Calculated properties

## hafnium carbide (HfC) in No. 225, dissolved Si, chemical-potential range limited by precipitation of the pure elements or by vacancies forming spontaneously, without other compounds as competing phases
PBEsol on r2SCAN geometries results
remark: not checked against measurements
equilibrium activation energy of diffusion as an interstitial, from its most stable site (Hf-rich): 6.16 eV
equilibrium activation energy of diffusion as an interstitial, from its most stable site (C-rich): 4.94 eV

## a-InGaO (In:Ga = 1:5), In atom (bonded to 4 O and 1 H; to 4 O without the defect; 1.92 Å from the defect) at an O vacancy with one H 2.8 Å away (charge -1; as H on metal; the missing O was bonded to 3 Ga; the metals nearest to the vacant site are Ga at 1.5 Å, Ga at 1.7 Å, Ga at 2.2 Å, Ga at 3.2 Å and Ga at 3.3 Å)
LAK on r2SCAN geometries results
remark: such values missed their lab check, which had only other elements; a learned potential made the glass; metals trap two of the electrons, and in HSE06 such forms are almost never as stable as charge +1
quadrupole coupling C_Q of ¹¹⁵In: 257 MHz

## process HCl + TiF3(OSi(OH)3) → Si(OH)4 + TiF3Cl in the aqueous phase, un-ionized molecules at 1 M in pure water, without explicit solvation
DLPNO-CCSD(T)/CBS//B3LYP-D4 plus ωB97M-V/SMD solvation results
remark: checked against only a few measurements
Gibbs energy of reaction at 25 °C: -3.1 kJ/mol

## amorphous In-Ga-Zn oxide (In:Ga:Zn = 10:1:1), O atom (neighbours In at 2.05 Å (which has 5 O), In at 2.10 Å (5 O), In at 2.11 Å (6 O)), defect-free, quenched sample 5, 1 eV broadening, energy scale calibrated to ZnO's measured peak
r2SCAN with half a core hole results
remark: not checked against measurements; a learned potential made the glass
peak cross-section of the O K-edge absorption (1st of 3 peaks): 1.07 Mb
peak cross-section of the O K-edge absorption (2nd of 3 peaks): 0.93 Mb
peak cross-section of the O K-edge absorption (3rd of 3 peaks): 0.83 Mb